DFT results

Within r2SCAN on r2SCAN+rVV10 geometries, the reaction Si-O + H2S → Si-SH + H-O of one molecule with one Si-O bond in amorphous Si2N2O (at one 1.64 Å bond picked as typical, with the attacked Si bonded to 1 O and 3 N, and the leaving O to 2 Si at an angle of 133° to the bond) (remark: barely checked against measurements; a learned potential made the glass; probably about 0.2 eV too low, to judge by coupled cluster on molecules; the attacked bond doesn't fully break) is found to have an energy of the activated complex relative to the free gas and the bare glass of 4.20 eV. Within r2SCAN+rVV10, the reaction O-H* + MgCp2 → O-Mg(C5H5)* + CpH (first ligand exchange) on hydroxylated monoclinic HfO$_{2}$($\bar{1}$11) with 2.3 singly coordinated (terminal) OH, 2.3 bridging OH and 2.3 H$_{2}$O per nm² (in-plane supercell area 1.31 nm²) (remark: this method missed its lab check on barriers; a higher saddle may lie on the way) is found to have an energy of the transition state above the separated reactants of -0.91 eV and a barrier for the back reaction of the adsorbed products of 0.77 eV. Within r2SCAN+rVV10, the reaction Si-H + CH3OH → Si-OCH3 + H2 of one molecule with one Si-H bond in amorphous SiC:H dielectric whose H atomic fraction is 42% (represented by Si$_{40}$C$_{44}$H$_{60}$) (single representative site, d(Si–H) = 1.49 Å, attacked Si coordination: 1 H + 3 C, leaving H coordination: 1 Si) (remark: barely checked against measurements; the glass is a bond-switching model; probably about 0.2 eV too low, to judge by coupled cluster on molecules) is found to have an energy of the activated complex relative to the free gas and the bare glass of 2.46 eV and an activation barrier ΔE‡ referenced to the molecule's most stable precursor state at the bond of 1.90 eV. The reaction As-As + HCl → As-Cl + H-As of one molecule with one As-As bond in As$_{2}$Se$_{3}$ (amorphous) (arithmetic mean across 3 typical bonds) was studied in rev-vdW-DF2 on r2SCAN+rVV10 geometries (remark: barely checked against measurements; a learned potential made the glass; probably about 0.2 eV too low, to judge by coupled cluster on molecules; many such bonds gave no path; at some sites the attacked bond doesn't fully break), where its energy of the activated complex relative to the free gas and the bare glass equals 0.97 eV and its activation barrier ΔE‡ referenced to the molecule's most stable precursor state at the bond equals 1.10 eV. The reaction Si-O + HCl → Si-Cl + H-O of one molecule with one Si-O bond in normal-density SiO$_{2}$ continuous random network generated by bond switching (for one representative 1.62 Å Si–O bond, attacked Si coordinated by 4 O, leaving O by 2 Si, Si–O–Si angle 156°) was studied in r2SCAN+rVV10 (remark: barely checked against measurements; the glass is a bond-switching model; probably about 0.2 eV too low, to judge by coupled cluster on molecules; the attacked bond doesn't fully break), where its energy of the activated complex relative to the free gas and the bare glass equals 1.70 eV and its activation barrier ΔE‡ referenced to the molecule's most stable precursor state at the bond equals 2.12 eV. The etch step (*Si)2(*SiH)Si(NH2) + HBr(g) → (*Si)2SiBr(NH2) + *SiH2 (HBr breaking the Si-Si dimer bond) on Si(100)-(2×1) surface with one NH$_{2}$ and one H per dimer (all NH$_{2}$ on the same side of the dimer row) (A$_{cell}$ = 1.18 nm²) was studied in HSE06-D3(BJ)//r2SCAN+rVV10 (remark: r2SCAN+rVV10 missed its lab check on barriers; a higher saddle may lie on the way), where its ΔE$_{TS}$ vs. isolated reactants equals 0.42 eV and its back-reaction barrier equals 1.57 eV. The ligand transfer F* + AlCl(CH3)2 → Cl* + AlF(CH3)2, which hands Cl to a top In atom (originally bonded to 3 O and 3 F) on F-terminated bixbyite In$_{2}$O$_{3}$(111) (3.4 F nm⁻²) (1.78 nm² slab cell) was studied in rev-vdW-DF2//r2SCAN+rVV10 (remark: r2SCAN+rVV10 missed its lab check on barriers; a higher saddle may lie on the way; a lower path may exist; the saddle may be that of another motion), where its ΔE$_{TS}$ (relative to the separated reactants) equals -0.81 eV and its E$_{TS}$ − E$_{products}$(ads) equals 1.59 eV.